Calculated properties

[PBEsol on HSE06 geometries] h-boron nitride in #194, H_i-H_i complex, at the measured lattice, charge -1, spin 1/2, about C2h symmetry (remark: this charge is never the stable one): total spin-up minus spin-down population of the B atoms = 0.41 electrons, total spin-up minus spin-down population of the H atoms = 0.37 electrons, total spin-up minus spin-down population of the N atoms = 0.22 electrons
[DD-PBE0 on HSE06 geometries] silicon (Si), V_Si-B_Si complex, net charge -1, S = 1 spin state, roughly trigonal (C_3v): total spin-up minus spin-down population of the B atoms = 0.00 electrons, total spin-up minus spin-down population of the Si atoms = 2.00 electrons